Computed values

## NaLu(SO4)2 (No. 82)
HSE06 results
theoretical bandgap: 7.64 eV

## Na2UO2(BO3) (No. 63)
HSE06 results
theoretical bandgap: 3.57 eV

## OF2 (No. 41)
HSE06 results
theoretical bandgap: 5.64 eV

## Ag3AsSe4 (No. 121)
HSE06 with spin-orbit coupling results
theoretical bandgap: 0.53 eV

## CdSn2Te3 (No. 164)
HSE06 results
theoretical bandgap: 0.00 eV

## CdIn2GeN4 (No. 121)
QSGW results
theoretical bandgap: 1.79 eV

## AgCuAl2Te4 (No. 82)
HSE06 results
theoretical bandgap: 2.13 eV

## Cd5OS4 (No. 82)
HSE06 results
theoretical bandgap: 1.72 eV

## Hg2Mo2TeO9 (P21/c)
HSE06 results
theoretical bandgap: 2.71 eV

## Ti2VO6 (No. 136)
HSE06 results
theoretical bandgap: 2.75 eV

## Li2ZrO3 (C2/c)
HSE06 results
theoretical bandgap: 5.78 eV

## ZrNbO4F (No. 9)
r²SCAN results
theoretical bandgap: 3.56 eV

## Ca4TiN4 (No. 2)
r2SCANh results
theoretical bandgap: 2.53 eV

## ordered inverse spinel Zn2SnO4 (No. 91)
HSE06 results
theoretical bandgap: 3.30 eV

## YBi2Cu2O4Se2 (No. 139)
r2SCAN+rVV10 results
theoretical bandgap: 0.00 eV

## Ca2Ti3O8 (No. 12)
HSE06 results
theoretical bandgap: 4.48 eV

## ZnSn2O5 (No. 63)
r2SCANh results
theoretical bandgap: 2.59 eV

## Bi16TaNb15O64 (P1)
r²SCAN results
theoretical bandgap: 3.04 eV

## Ag8Ga8Te7SeS8 (P1)
HSEsol results
theoretical bandgap: 1.56 eV

## Ba3W2O9 (R-3c)
HSE06 results
theoretical bandgap: 5.13 eV

## AuAl16Ti7O40 (No. 42)
HSE06 results
theoretical bandgap: 1.90 eV

## Er2ZnS4 (Pnma)
GW (G0W0 from r2SCAN) results
remark: 4f levels left out
theoretical bandgap: 4.05 eV

## MgBe2Se3 (No. 9)
evGW0 results
theoretical bandgap: 4.52 eV

## Cr15Ta16TeO88 (No. 160)
HSE06 results
theoretical bandgap: 3.17 eV